Calculated properties

amorphous InGaZnO4 of low density (4.75 g/cm³), Ga atom (neighbours O at 1.79, 1.80 and 1.84 Å; nearest metal Zn at 2.85 Å; 1.9 Å from the defect) at an O vacancy (charge +1; the missing O was bonded to 2 In and 1 Ga; nearest metals In at 1.6 Å, Ga at 1.9 Å, Zn at 2.5 Å, In at 2.8 Å and Ga at 3.0 Å) | DFT-r2SCAN (remark: not checked against measurements; a learned potential made the glass; this method's Ga and In couplings were 30 to 70% too small in two measured radicals; the isotropic part lacks core polarization; this form is never the stable one in HSE06) | ⁶⁹Ga isotropic hyperfine coupling constant: 381 MHz | ⁶⁹Ga hyperfine tensor principal component with the smallest absolute value: 337 MHz | intermediate-magnitude ⁶⁹Ga A-tensor principal component: 339 MHz | ⁶⁹Ga hyperfine principal value (largest in magnitude): 467 MHz
amorphous Ga2O3, Ga atom (neighbours O at 1.81, 1.84, 1.86 and 1.95 Å; H at 1.94 Å; nearest metal Ga at 3.18 Å; 1.94 Å from the defect) at interstitial H (charge 0; as H on metal; nearest metals Ga at 1.8 Å, Ga at 1.9 Å, Ga at 2.4 Å, Ga at 2.9 Å and Ga at 3.0 Å) | DFT-r2SCAN (remark: a learned potential made the glass; the structure isn't a minimum in HSE06; this method's Ga and In couplings were 30 to 70% too small in two measured radicals; the isotropic part lacks core polarization; this form is never the stable one in HSE06) | ⁶⁹Ga isotropic hyperfine coupling constant: -42.5 MHz | ⁶⁹Ga hyperfine tensor principal component with the smallest absolute value: -32.9 MHz | intermediate-magnitude ⁶⁹Ga A-tensor principal component: -46.7 MHz | ⁶⁹Ga hyperfine principal value (largest in magnitude): -47.8 MHz